Simulation summary

formula & space group & system & theory & remark & result \\
\hline
I2BrF & C2/m & - & PBEsol+D3 & doubtful: it relaxed to a cell whose proportions differ from the given one's by over 8% & energy of formation -0.99 eV per atom \\
Rb2LiBi & Cmcm & +1% biaxial strain in the (001) plane & HSE06 & - & lattice constant a 11.37 Å; lattice constant b 9.015 Å; lattice constant c 6.580 Å; density 3.809 g/cm³; mean distance to the nearest neighbour 3.293 Å; shortest distance from Bi to its first shell of neighbours 2.759 Å \\
La₅In intermetallic & P4/mmm, tetragonal & - & vdW-DF2 & - & volume 38.7 Å³ per atom \\
DyMn₂GeSi & I4mm, tetragonal & - & r2SCAN & - & density of states within about 0.2 eV of the Fermi level 0.858 states/eV per atom; spin polarisation near the Fermi level -61.83 %; largest spin moment on one atom 4.686 μB \\
HfTiGe & I4/mmm & - & PBEsol & without LO-TO splitting & top optical phonon 322 cm⁻¹ \\
Ca₃CdO₄ (calcium cadmium oxide) & Pm-3m, cubic & - & PBEsol & doubtful & hole mass (harmonic mean over directions) 0.825 m_e \\
ScPd₅Sb (scandium palladium antimonide) & P4/mmm, tetragonal & - & SevenNet-l3i5 (machine-learned potential) & without LO-TO splitting & top optical phonon 234 cm⁻¹ \\
MgCd₂SeSTe & Cm, monoclinic & +3% biaxial strain in the (001) plane & HSE06 & without LO-TO splitting & top optical phonon 310 cm⁻¹ \\